{"compound": "TiN(001)/m-HfO2(010)/TiN(001) (+3.7 O/nm²)", "system": "Ti atom (bonded to 1 O at 1.96 Å and 5 N at 2.07 to 2.16 Å; 2.0 Å from the defect's centre; in the electrode's outer plane) at an O vacancy (2.0 Å into the monoclinic HfO2(010) from the electrode's outer plane) in a stack", "method": "r2SCAN ΔSCF", "remark": "atoms' shifts narrowly missed their lab check; one small model of the interface; includes a wider rearrangement of the stack; atoms move off their sites; the defect has rebonded away from its first site", "EB(Ti 2p3/2) relative to EF, calibrated to one measured peak [eV]": 455.53, "shift in the titanium 2p binding energy from its average in the interior of the electrode in the structure without the defect [eV]": 0.57}
{"compound": "clean C54 TiSi2(001) surface", "system": "surface Ti atom (bonded to H and 8 Si, and to C and Pt of the adsorbate; level with the adsorbate-free surface's top heavy atom) beside reacted Pt(MeCp)Me3 (split into C3H9Pt (on Si and Ti) and C6H7 (on Ti)), coverage 0.64 × 10¹⁴ cm⁻²", "method": "r2SCAN ΔSCF on r2SCAN+rVV10 geometries", "remark": "its lab check passed, but had no case like this; the thin slab distorts; the surface is metastable, as it has a lower form; its calibration, in a metal, may not carry over; other products may be lower", "EB(Ti 2p3/2) (EF = 0, calibrated to one experimental line) [eV]": 453.95}
{"compound": "clean (100)-oriented TiN surface", "system": "surface Ti atom (bonded to 5 N, and to Cl of the adsorbate; 0.1 Å below the adsorbate-free surface's top heavy atom; one of 3 alike) beside reacted Si(nPr)Cl3 (split into C3H7Cl2Si (on Ti) and Cl (on Ti)), coverage 0.86 × 10¹⁴ cm⁻²", "method": "RPBE ΔSCF on r2SCAN+rVV10 geometries", "remark": "its lab check passed, but had no case like this; its calibration, in a metal, may not carry over; other products may be lower", "EB(Ti 2p3/2) (EF = 0, calibrated to one experimental line) [eV]": 454.95}
{"compound": "chlorinated rutile TiO2(110), with 2.6 terminal Cl and 2.6 bridging Cl per nm²", "system": "surface Ti atom (bonded to 5 O and Cl; 2.5 Å below the surface's top heavy atom; one of 7 alike)", "method": "HSE06 ΔSCF on r2SCAN+rVV10 geometries", "remark": "its lab check passed, but had no case like this; its calibration, in a metal, may not carry over; less sure for a transition metal in a compound", "Ti 2p3/2 CEBE (vs. vacuum, calibrated to one measured line) [eV]": 464.49}
{"compound": "TiN(001)/m-ZrO2(010)/TiN(001) (+5.5 O/nm²)", "system": "Ti atom (bonded to 3 O at 1.89 to 2.07 Å and 4 N at 2.16 to 2.41 Å; 0.7 Å outside the electrode's outer plane) in a stack", "method": "r2SCAN ΔSCF", "remark": "atoms' shifts narrowly missed their lab check; one small model of the interface", "EB(Ti 2p3/2) relative to EF, calibrated to one measured peak [eV]": 456.55, "ΔBE (Ti 2p, vs. electrode-interior mean) [eV]": 1.51}